When monoclinic YAl<sub>2</sub>N<sub>3</sub> [Cm] is calculated with B3LYP, the computed smallest direct gap is 4.226 eV.
We ran GGA-PBEsol on hexagonal RePdAs [P-62m] and found that its volume is 14.7 Å³/atom.
We ran PBE+D3(BJ) on trigonal ordered W<sub>0.5</sub>Mo<sub>0.5</sub>S<sub>0.75</sub>Se<sub>1.25</sub> [P3m1] and found that its volume is 18.8 Å³/atom.
We ran PET-OMAD-S (machine-learned potential) on NiAl2In [P2/m] (-2.4% biaxial strain in the (001) plane) and found that its volume is 15.9 Å³/atom.
When trigonal Si<sub>5</sub>C<sub>3</sub>Ge<sub>2</sub> [P3m1] is calculated with SevenNet-l3i5 (machine-learned potential), the energy of formation is 0.08 eV/atom.
We ran SevenNet-l3i5 (machine-learned potential) on trigonal HfWN<sub>2</sub> [P-3m1] and found that its volume is 11.3 Å³/atom.
We ran rSCAN on luzonite Ga<sub>0.75</sub>Al<sub>0.25</sub>As [P-43m] (external pressure of 2 GPa) and found that its computed smallest direct gap is 1.426 eV. Experiment gives Ga0.75Al0.25As (alloy, F-43m) a band gap of 1.81 eV (film, 300 K, direct, reflectivity).
When SrCeO3 [P3m1] is calculated with GGA-PBE (remark: without LO-TO splitting), the top optical phonon is 496 cm-1.
When ScBi2SbTe6 [R3m] is calculated with PBE+D3(BJ), the computed band gap is 0.45 eV.
We ran PBE+U on rhombohedral EuCu<sub>3</sub>Al<sub>7</sub> [R-3c] and found that its energy of formation is -0.23 eV/atom.
We ran GGA-PBE on GaSc2N3 [I4/mmm] and found that its shear modulus (Hill average) is 133.8 GPa, its Young's modulus (Hill average) is 326.2 GPa, its elastic constant C11 is 391.1 GPa, its elastic constant C12 is 54.35 GPa and its elastic constant C13 is 130.8 GPa.
We ran GGA-PBE on Fe8Co5Ni3 [P2/m] (-0.8% biaxial strain in the (001) plane) and found that its longest distance from Co to its first shell of neighbours is 3.044 Å and its strain normal to the (001) plane is 0.949 %.
We ran r²SCAN on tetragonal ThIn<sub>4</sub>C<sub>4</sub> [I4/m] and found that its energy of formation is 0.58 eV/atom.
We ran PET-OMAD-S (machine-learned potential) on monoclinic GeSi<sub>2</sub>N<sub>4</sub> [Pm] ((100) in-plane biaxial strain of -3.6%, no out-of-plane cell relaxation) and found that its energy relative to the unstrained cell is 48.13 meV/atom and its mean in-plane stress, positive in tension is -20.34 GPa.
We ran GGA-PBE on VSnS2Se2 [P3m1] and found that its density of states within about 0.2 eV of the Fermi level is 0.397 states/eV per atom, its spin polarisation near the Fermi level is 74.40 % and its largest spin moment on one atom is 1.526 μB.
We ran GGA-PBEsol on orthorhombic SnGe<sub>2</sub>O<sub>6</sub> [C222] (remark: doubtful) and found that its hole mass (harmonic mean over directions) is 3.613 m_e.